Within r2SCAN+rVV10, Tl3La2MnS6 in C2/m is found to have a sizes of spin moments (with spin-orbit coupling, Mn) of 3.75 μB.

Within r²SCAN, YbBCO (Ba<sub>2</sub>YbCu<sub>3</sub>O<sub>7</sub>) is found to have a sizes of spin moments (with spin-orbit coupling, Yb) of 0.81 μB.

Within r²SCAN, V<sub>2</sub>WCr<sub>6</sub> in R-3 is found to have a sizes of spin moments (with spin-orbit coupling, V) of 1.26 μB, a sizes of spin moments (with spin-orbit coupling, W) of 0.62 μB and a sizes of spin moments (with spin-orbit coupling, Cr) of 2.13 μB.

Within r2SCAN+rVV10, GdCI in C2/m is found to have a sizes of spin moments (with spin-orbit coupling, Gd) of 6.90 μB.

Within r2SCAN+U, Ca<sub>2</sub>NiMnCm<sub>2</sub>O<sub>8</sub> in Cm is found to have a sizes of spin moments (with spin-orbit coupling, Ni) of 1.61 μB, a sizes of spin moments (with spin-orbit coupling, Mn) of 2.66 μB and a sizes of spin moments (with spin-orbit coupling, Cm) of 6.13 μB.

Within r2SCAN+rVV10, CeAgTeSe in R-3m is found to have a sizes of spin moments (with spin-orbit coupling, Ce) of 0.99 μB.

VCrPt2 in Cmmm was studied in r²SCAN, where its sizes of spin moments (with spin-orbit coupling, V) equals 1.53 μB and its sizes of spin moments (with spin-orbit coupling, Cr) equals 2.93 μB.

Within r²SCAN, Pt2CoAl in I4/mmm is found to have a sizes of spin moments (with spin-orbit coupling, Pt) of 0.16 μB, a sizes of spin moments (with spin-orbit coupling, Co) of 2.01 μB and a net spin moment (with spin-orbit coupling) of 2.16 μB per formula unit.

BiPaMoO6 in P-31c was studied in r²SCAN, where its sizes of spin moments (with spin-orbit coupling, Mo) equals 0.95 μB.

KSrFeCmO<sub>6</sub> in F-43m was studied in r2SCAN+U, where its sizes of spin moments (with spin-orbit coupling, Fe) equals 3.67 μB, its sizes of spin moments (with spin-orbit coupling, Cm) equals 4.57 μB and its net spin moment (with spin-orbit coupling) equals 8.85 μB per formula unit.

CaYIrAg in P4mm was studied in r²SCAN, where its sizes of spin moments (with spin-orbit coupling, Ir) equals 0.18 μB and its net spin moment (with spin-orbit coupling) equals 0.15 μB per formula unit.

Fr2CuO2 in I4/mmm was studied in r2SCAN+rVV10, where its sizes of spin moments (with spin-orbit coupling, Cu) equals 0.37 μB, its sizes of spin moments (with spin-orbit coupling, O) equals 0.28 μB and its net spin moment (with spin-orbit coupling) equals 0.99 μB per formula unit.

TlCoPaS<sub>3</sub> in Cmcm was studied in r²SCAN, where its sizes of spin moments (with spin-orbit coupling, Co) equals 1.69 μB, its sizes of spin moments (with spin-orbit coupling, Pa) equals 0.50 μB and its net spin moment (with spin-orbit coupling) equals 1.03 μB per formula unit.

Within r2SCAN+U, Sr<sub>2</sub>CdNpO<sub>6</sub> in P2<sub>1</sub>/c is found to have a sizes of spin moments (with spin-orbit coupling, Np) of 0.98 μB.

Within r²SCAN, Mn<sub>3</sub>Pt<sub>7</sub> in C2/m is found to have a sizes of spin moments (with spin-orbit coupling, Mn) of 4.05 μB.

Within r²SCAN, EuNp4N5 in R-3m is found to have a sizes of spin moments (with spin-orbit coupling, Eu) of 6.53 μB, a sizes of spin moments (with spin-orbit coupling, N) of 0.16 μB and a net spin moment (with spin-orbit coupling) of 19.95 μB per formula unit.